Crystal & Case & Theory & Remark & Mean optical permittivity \\
\hline
tetragonal (P42/nmc) ZrO2 with La on 6.25% of the cation sites and compensating vacancies on 1.56% of the O sites & clamped to the polar phase's (001) plane at -2% biaxial strain, in its own lowest orientation, one quasi-random Zr30La2O63 cell & r2SCAN+rVV10 & not checked against measurements & 5.03 \\